Simulation summary

formula  system  method  ¹⁴N isotropic hyperfine coupling constant [MHz]  axial part b of the ¹⁴N hyperfine interaction (A∥ = a_iso + 2b) [MHz]  CQ(¹⁴N) [MHz]  N↑ − N↓ in the atom's Voronoi cell [electrons]
AlN  hafnium-on-aluminum substitution complexed with a lithium-on-aluminum substitution, charge 0, spin 1/2, about C1 symmetry, nucleus: N with 4 Al at 1.88 to 1.90 Å, 2.89 Å from the atom with the most spin  DD-PBE0 on HSE06 geometries  3.56  2.78  0.14  0.047
GaN  sulfur-on-nitrogen substitution complexed with a gallium-site vacancy, charge 0, spin 1, about C1 symmetry, nucleus: N with 3 Ga at 1.93 to 1.94 Å, with the most spin, mean of 2 alike  PBEsol on HSE06 geometries  12.1  14.9  2.50  0.656